First-principles data

| crystal | symmetry | system | lab value | method | remark | result |
|---|---|---|---|---|---|---|
| ThRhAl intermetallic | P31m, trigonal | - | - | r2SCAN | - | lattice parameter a 7.163 Å; lattice parameter c 4.158 Å |
| proustite (silver thioarsenite) | - | - | a = 10.816, c = 8.695 Å (proustite) | PBEsol | - | lattice parameter a 10.63 Å; lattice parameter c 8.777 Å |
| MnTe₂ (manganese ditelluride) | Pa3̄, cubic | - | - | PBEsol | not the ground state | lattice parameter a 6.290 Å |
| wurtzite aluminum phosphide | - | selenium replacing phosphorus (Se(P)), sublattice concentration 1/18 | - | r2SCAN | - | lattice parameter a 3.881 Å; lattice parameter c 6.319 Å; mean dopant–neighbour distance over the 4 closest atoms 2.520 Å; relative change in volume per atom 0.548 % |